Calculated properties

1. O vacancy near the interface of nitrided SiO2 on 4H-SiC(11-20), 3.4 Å deep in the a-SiO2 layer measured from interface 1, bonded to 2 Si: TASK (remark: one site in one model; the same calculation in HSE06 missed its lab check) effective correlation energy U (charge +1) -0.85 eV
2. In vacancy near the Al2O3/InP(001) interface with In termination, d = 6.5 Å from interface 1 on the InP side, upper InP (001) face with cation termination contacting Al2O3, 4×P coordination: HISS (remark: one site in one model; the defect moves or rebonds away from this site; not converged with the cell's size; the same calculation in HSE06 missed its lab check) effective correlation energy U (charge 0) 0.03 eV
3. V_In near the interface of coherently strained In0.5Ga0.5As on InP(001), InP side of interface 1, d = 0.8 Å, NN = 2 As + 2 P: DFT-HSE06 (remark: one site in one model; the defect moves or rebonds away from this site; not converged with the cell's size; a broken-symmetry spin state; this method missed its lab check) effective correlation energy U (charge 0) -0.22 eV
4. near-interfacial arsenic vacancy in the Al2O3/In0.5Ga0.5As(110) system, 0.6 Å into the In0.5Ga0.5As from interface 1, the upper (110) face of In0.5Ga0.5As against Al2O3, at a site bonded to 1 Al + 2 Ga + 1 In: HISS (remark: one site in one model; the same calculation in HSE06 missed its lab check) effective correlation energy U (charge +2) -0.38 eV, effective correlation energy U (charge +1) 1.04 eV
5. interstitial O near the interface of orthorhombic Hf0.5Zr0.5O2(100) on amorphous SiO2, 4.4 Å into the amorphous SiO2 from interface 1, bonded to 2 Si at charge 0, bonded to 2 Si at charge -2: DFT-r2SCAN (remark: one site in one model; the defect moves or rebonds away from this site; not converged with the cell's size; its depth differs with its charge; the same calculation in HSE06 missed its lab check) effective correlation energy U (charge -1) 1.69 eV
6. single Si vacancy in the near-interface region of SiO2 on (111)-oriented Si, 0.7 Å into Si from interface 2, site bonded to 1 O and 3 Si: HISS (remark: one site in one model; a nearby site is lower; a lower state of another sort isn't counted; the defect moves or rebonds away from this site; not converged with the cell's size; the same calculation in HSE06 missed its lab check) effective correlation energy U (charge +1) 0.74 eV
7. V_O near the interface of orthorhombic HfO2 with its (100) face on amorphous Al2O3, a-Al2O3 side, 1.0 Å from interface 2, local coordination 2 Al + 1 Hf: TASK (remark: one site in one model; a lower structure may be missing; the same calculation in HSE06 missed its lab check) effective correlation energy U (charge +1) 0.38 eV